Computed values

formula  symmetry  theory  E<sub>f</sub> [eV per atom]
Zr<sub>4</sub>N<sub>3</sub>O  Cmmm  MACE-MPA-0 (machine-learned potential)  -1.93